Calculated properties

With a mean-field microkinetic model on rev-vdW-DF2 (worse than guessing on published processes), we obtain for Mo thermal ALD on Mo(110) with MoI₄ as the precursor and CH₃CH₂OH as the co-reactant (doses: 10 Pa for 2 s then 100 Pa for 10 s, with 5 s purges) (remark: this model missed its lab check; whether it grows is reversed if a metal atom can join or leave the film with one halogen; no growth of Mo, with solid C favoured; that may be false, as this functional puts deposition too far uphill; the outcome rests on a by-product's vapour pressure, which is very unsure) a net Mo growth per cycle (400 °C) of 0.00 atoms/nm².
Calculations on an O atom (neighbours Ga at 2.08 Å (which has 5 O), In at 2.17 Å (4 O), In at 2.25 Å (5 O), In at 2.32 Å (6 O); 3.05 Å from the defect) at an O vacancy (charge +2; the missing O was bonded to 3 In; nearest metals In at 2.3 Å, In at 2.6 Å, Ga at 2.9 Å, In at 3.3 Å and Ga at 3.4 Å) in a-In-Ga-O (cation ratio In:Ga = 2:1) (spectral broadening 1 eV, measured ZnO peak used as the energy calibration standard) with LAK with a full core hole on r²SCAN geometries (remark: not checked against measurements; a learned potential made the glass) yield a peak cross-section of the O K-edge absorption (1st of 3 peaks) of 0.77 Mb, a peak cross-section of the O K-edge absorption (2nd of 3 peaks) of 0.75 Mb and a peak cross-section of the O K-edge absorption (3rd of 3 peaks) of 0.81 Mb.
With TASK, we obtain for V_O near the a-SiO₂/β-Ga₂O₃(-201) interface (interface 2, depth 3.1 Å into a-SiO₂, 2 silicon neighbors) (remark: one site in one model; includes a wider rearrangement of the stack; its rebonding leaves an atom further out short of a bond; not converged with the cell's size; the same calculation in HSE06 missed its lab check) an effective correlation energy U (charge +1) of -2.41 eV.
Calculations on a Ga atom (bonded to 4 O; 3.13 Å from the defect) at an O vacancy holding one H (charge +1; as H on metal; the missing O was bonded to 2 Ga; nearest metals Ga at 1.8 Å, Ga at 2.4 Å, Zn at 2.7 Å, Ga at 2.9 Å and Zn at 3.0 Å) in amorphous In-Ga-Zn oxide (In:Ga:Zn = 1:4:1) with DFT-r2SCAN (remark: such values missed their lab check; a learned potential made the glass) yield a quadrupole coupling C_Q of ⁷¹Ga of -22.8 MHz and a field-gradient asymmetry η of 0.21.
With HSE06-D3(BJ), we obtain for the band of the antisymmetric C-H stretch of CH3 bonded to Mg and Si (mixed with the antisymmetric C-H stretch of CH3 bonded to Si; 2 modes per cell) at the reacting site after the step SiMe3(NMe2) → SiMe3* + NMe2* on clean MgO(100) slab (simulation cell of 1.4 nm²) (remark: not checked against measurements; the product may have lower forms) an infrared intensity (per cell, field normal to the surface) of 3.3 km/mol.
Calculations on adsorbed SiH₂Cl₂ on bare Cu(110) (molecularly adsorbed at 0.93 per nm²) with r²SCAN+rVV10 (remark: at best metastable, as a reacted form is lower in r2SCAN+rVV10) yield a shortest bond from adsorbate Si to surface Cu of 2.40 Å, a shortest bond from adsorbate Cl to surface Cu of 2.37 Å, a shortest bond from adsorbate H to surface Cu of 1.63 Å, a largest change in Si-H bond length on adsorption of 0.193 Å and a largest change in Si-Cl bond length on adsorption of 0.182 Å.
With harmonic transition-state theory on optB88-vdW//rev-vdW-DF2, we obtain for CH₃CH₂I* → CH₂CH₂I* + H* on Ru(0001) with 3.1 Me-amd per nm² (1.59 nm² cell, Me-amd: N,N'-dimethylacetamidinate) (remark: the same calculation in rev-vdW-DF2 missed its lab check on clean surfaces' barriers; only an estimate, as no saddle converged; may be too fast, as any rise to the separated fragments isn't counted; a reactant or product has no intact minimum; further bonds break past the saddle) a log10 of the forward rate constant in s⁻¹ (200 °C) of 4.4, a log10 of the forward rate constant in s⁻¹ (300 °C) of 5.8 and a log10 of the forward rate constant in s⁻¹ (400 °C) of 6.8.
With rev-vdW-DF2, we obtain for an ordered monolayer of the carboxylic acid C13H26O2 (R-COOH → RCOO* + ½ H2, R = dodecyl) on bare θ-TaN(0001), ending in Ta (4.48 molecules per nm², 1 per cell) (remark: this kind of calculation missed its lab check; a carboxylate has bent over, and binds through its carbon too) a monolayer thickness (from the uncoated surface's top atom to the molecules', not counting H) of 13.8 Å.